Computed values

4H-SiC in P63mc, As on Si's site next to F on C's site, in its lowest form at each charge | HSE06 (remark: not checked against measurements) | lowest principal value of the elastic dipole (positive if it expands the crystal) (charge +2, Fermi level at the valence band top): 1.0 eV | middle principal value of the elastic dipole (positive if it expands the crystal) (charge +2, Fermi level at the valence band top): 8.5 eV | highest principal value of the elastic dipole (positive if it expands the crystal) (charge +2, Fermi level at the valence band top): 22.2 eV
beta-Si3N4 in P63/m, P on Si's site, in its lowest form at each charge | DD-r²SCAN (remark: not checked against measurements) | lowest principal value of the elastic dipole (positive if it expands the crystal) (charge +1, Fermi level at the valence band top): -6.7 eV | middle principal value of the elastic dipole (positive if it expands the crystal) (charge +1, Fermi level at the valence band top): -5.2 eV | highest principal value of the elastic dipole (positive if it expands the crystal) (charge +1, Fermi level at the valence band top): -3.7 eV
ZrHfO4 in Pc, pair made of an aluminum dopant on a hafnium site and interstitial hydrogen (Al_Hf–H_i), atomically ordered alloy, global-minimum geometry for each charge state q | DD-r²SCAN (remark: not checked against measurements) | lowest principal value of the elastic dipole (positive if it expands the crystal) (charge 0): -9.0 eV | middle principal value of the elastic dipole (positive if it expands the crystal) (charge 0): -3.6 eV | highest principal value of the elastic dipole (positive if it expands the crystal) (charge 0): 7.3 eV
diamond cubic Si in Fd-3m, Ge on Si's site next to N on Si's site, in its lowest form at each charge | r²SCAN | lowest principal value of the elastic dipole (positive if it expands the crystal) (charge 0): -15.7 eV | middle principal value of the elastic dipole (positive if it expands the crystal) (charge 0): -15.7 eV | highest principal value of the elastic dipole (positive if it expands the crystal) (charge 0): 0.2 eV
alpha-quartz SiO2 in P3221, B on Si's site next to C on O's site, in its lowest form at each charge | HSE06 (remark: the supercell may bias an open shell's anisotropy; not checked against measurements) | lowest principal value of the elastic dipole (positive if it expands the crystal) (charge 0): -17.1 eV | middle principal value of the elastic dipole (positive if it expands the crystal) (charge 0): 0.0 eV | highest principal value of the elastic dipole (positive if it expands the crystal) (charge 0): 7.8 eV
wurtzite AlN in P6_3mc, pair made of a scandium dopant on an aluminum site and the aluminum vacancy (Sc_Al–V_Al), at the global minimum of its migration energy profile | HSE06 (remark: a rival form or path lies close; not checked against measurements) | lowest principal value of the elastic dipole (positive if it expands the crystal) (charge -3, Fermi level at the valence band top): -14.6 eV | middle principal value of the elastic dipole (positive if it expands the crystal) (charge -3, Fermi level at the valence band top): 33.6 eV | highest principal value of the elastic dipole (positive if it expands the crystal) (charge -3, Fermi level at the valence band top): 36.0 eV
HfO2 in Pca2_1, interstitial fluorine (F_i), at the global minimum of its migration energy profile | PBEsol (remark: not checked against measurements) | lowest principal value of the elastic dipole (positive if it expands the crystal) (charge -1, Fermi level at the valence band top): 2.1 eV | middle principal value of the elastic dipole (positive if it expands the crystal) (charge -1, Fermi level at the valence band top): 6.9 eV | highest principal value of the elastic dipole (positive if it expands the crystal) (charge -1, Fermi level at the valence band top): 16.1 eV
bixbyite In2O3 in Ia-3, C on O's site, in its lowest form at each charge | HSE06 (remark: not checked against measurements) | lowest principal value of the elastic dipole (positive if it expands the crystal) (charge +2, Fermi level at the valence band top): 8.5 eV | middle principal value of the elastic dipole (positive if it expands the crystal) (charge +2, Fermi level at the valence band top): 17.7 eV | highest principal value of the elastic dipole (positive if it expands the crystal) (charge +2, Fermi level at the valence band top): 19.1 eV
rock-salt MgO, magnesium–oxygen divacancy (V_Mg–V_O), lowest-energy structure taken separately for each charge | r²SCAN (remark: not checked against measurements) | lowest principal value of the elastic dipole (positive if it expands the crystal) (charge -2, Fermi level at the valence band top): 5.2 eV | middle principal value of the elastic dipole (positive if it expands the crystal) (charge -2, Fermi level at the valence band top): 6.9 eV | highest principal value of the elastic dipole (positive if it expands the crystal) (charge -2, Fermi level at the valence band top): 6.9 eV
C in Fd-3m, Be on C's site, in its lowest form at each charge | r²SCAN (remark: the spin is unsure) | lowest principal value of the elastic dipole (positive if it expands the crystal) (charge 0): 8.4 eV | middle principal value of the elastic dipole (positive if it expands the crystal) (charge 0): 10.4 eV | highest principal value of the elastic dipole (positive if it expands the crystal) (charge 0): 17.4 eV
β-Ga2O3 in C2/m, interstitial K, in the lowest form on its migration path | PBEsol (remark: a rival form or path lies close; not checked against measurements) | lowest principal value of the elastic dipole (positive if it expands the crystal) (charge +1, Fermi level at the valence band top): 15.8 eV | middle principal value of the elastic dipole (positive if it expands the crystal) (charge +1, Fermi level at the valence band top): 19.2 eV | highest principal value of the elastic dipole (positive if it expands the crystal) (charge +1, Fermi level at the valence band top): 30.4 eV
zinc-blende GaP, pair made of the phosphorus vacancy and interstitial hydrogen (V_P–H_i), lowest-energy structure taken separately for each charge | r²SCAN (remark: not checked against measurements) | lowest principal value of the elastic dipole (positive if it expands the crystal) (charge -1, Fermi level at the valence band top): -16.1 eV | middle principal value of the elastic dipole (positive if it expands the crystal) (charge -1, Fermi level at the valence band top): -4.4 eV | highest principal value of the elastic dipole (positive if it expands the crystal) (charge -1, Fermi level at the valence band top): 1.6 eV
α-Al2O3 in R-3c, W on Al's site, in its lowest form at each charge | r²SCAN (remark: the supercell may bias an open shell's anisotropy; not checked against measurements) | lowest principal value of the elastic dipole (positive if it expands the crystal) (charge +1, Fermi level at the valence band top): 11.5 eV | middle principal value of the elastic dipole (positive if it expands the crystal) (charge +1, Fermi level at the valence band top): 11.5 eV | highest principal value of the elastic dipole (positive if it expands the crystal) (charge +1, Fermi level at the valence band top): 19.2 eV
zinc-blende GaAs, gallium vacancy (V_Ga), lowest-energy structure taken separately for each charge | r²SCAN | lowest principal value of the elastic dipole (positive if it expands the crystal) (charge -2, Fermi level at the valence band top): -10.5 eV | middle principal value of the elastic dipole (positive if it expands the crystal) (charge -2, Fermi level at the valence band top): -4.2 eV | highest principal value of the elastic dipole (positive if it expands the crystal) (charge -2, Fermi level at the valence band top): -4.2 eV
zircon-type ZrSiO4, pair made of the oxygen vacancy and interstitial hydrogen (V_O–H_i), lowest-energy structure taken separately for each charge | HSE06 (remark: the supercell may bias an open shell's anisotropy; not checked against measurements) | lowest principal value of the elastic dipole (positive if it expands the crystal) (charge -2, Fermi level at the valence band top): -1.2 eV | middle principal value of the elastic dipole (positive if it expands the crystal) (charge -2, Fermi level at the valence band top): 5.2 eV | highest principal value of the elastic dipole (positive if it expands the crystal) (charge -2, Fermi level at the valence band top): 11.5 eV
Si2N2O in Cmc2_1, interstitial arsenic (As_i), at the global minimum of its migration energy profile | DD-r²SCAN (remark: a rival form or path lies close; not checked against measurements) | lowest principal value of the elastic dipole (positive if it expands the crystal) (charge -1, Fermi level at the valence band top): 2.9 eV | middle principal value of the elastic dipole (positive if it expands the crystal) (charge -1, Fermi level at the valence band top): 5.9 eV | highest principal value of the elastic dipole (positive if it expands the crystal) (charge -1, Fermi level at the valence band top): 29.3 eV
α-Ti, substitutional vanadium | PBEsol (remark: this method missed its lab check) | lowest principal value of the elastic dipole (positive if it expands the crystal): -2.9 eV | middle principal value of the elastic dipole (positive if it expands the crystal): -2.9 eV | highest principal value of the elastic dipole (positive if it expands the crystal): -2.4 eV
α-quartz GeO2 in P3121, Cl on O's site next to a vacancy of O, in the lowest form on its migration path | HSE06 (remark: a rival form or path lies close; not checked against measurements) | lowest principal value of the elastic dipole (positive if it expands the crystal) (charge +1, Fermi level at the valence band top): -4.1 eV | middle principal value of the elastic dipole (positive if it expands the crystal) (charge +1, Fermi level at the valence band top): 0.3 eV | highest principal value of the elastic dipole (positive if it expands the crystal) (charge +1, Fermi level at the valence band top): 3.1 eV
ZnGaInO4 in P2/m, tungsten dopant on an indium site (W_In), cation-ordered supercell, global-minimum configuration found per charge state | DD-r²SCAN (remark: a doubtful state; not checked against measurements) | lowest principal value of the elastic dipole (positive if it expands the crystal) (charge +3, Fermi level at the valence band top): -5.3 eV | middle principal value of the elastic dipole (positive if it expands the crystal) (charge +3, Fermi level at the valence band top): 6.8 eV | highest principal value of the elastic dipole (positive if it expands the crystal) (charge +3, Fermi level at the valence band top): 21.4 eV
c-BN, pair made of a carbon dopant on a boron site and interstitial hydrogen (C_B–H_i), lowest-energy structure taken separately for each charge | DD-r²SCAN (remark: not checked against measurements) | lowest principal value of the elastic dipole (positive if it expands the crystal) (charge -2, Fermi level at the valence band top): 7.0 eV | middle principal value of the elastic dipole (positive if it expands the crystal) (charge -2, Fermi level at the valence band top): 27.0 eV | highest principal value of the elastic dipole (positive if it expands the crystal) (charge -2, Fermi level at the valence band top): 48.7 eV
C54 TiSi2 in Fddd, pair made of a nickel dopant on a titanium site and the titanium vacancy (Ni_Ti–V_Ti), at the global minimum of its migration energy profile | RPBE (remark: not checked against measurements) | lowest principal value of the elastic dipole (positive if it expands the crystal): -12.2 eV | middle principal value of the elastic dipole (positive if it expands the crystal): -7.7 eV | highest principal value of the elastic dipole (positive if it expands the crystal): -4.0 eV
wurtzite GaN in P63mc, Ge on Ga's site next to a vacancy of N, in its lowest form at each charge | HSE06 (remark: the pair may not be bound; not checked against measurements) | lowest principal value of the elastic dipole (positive if it expands the crystal) (charge +2, Fermi level at the valence band top): -0.6 eV | middle principal value of the elastic dipole (positive if it expands the crystal) (charge +2, Fermi level at the valence band top): 2.6 eV | highest principal value of the elastic dipole (positive if it expands the crystal) (charge +2, Fermi level at the valence band top): 3.7 eV